When Sb substituting for As at the As core of a 90° Shockley partial in GaAs (gallium arsenide) (F-43m) (Burgers vector 1/6⟨112⟩, line along ⟨110⟩, glide plane (111), core structure: glide set, with the double-period reconstruction, one defect per 16.0 Å of line) is calculated with DFT-r2SCAN, the distance between Sb and its closest neighboring atom at the core, charge 0 is 2.58 angstrom, the Löwdin charge on Sb at the dislocation core in charge state 0 is 0.34 e, the lowest-energy site to core center distance (q = 0) is 0.7 angstrom and the ΔV/V (Voronoi) of its most favorable site in the clean core (q = 0) is 2.9 %.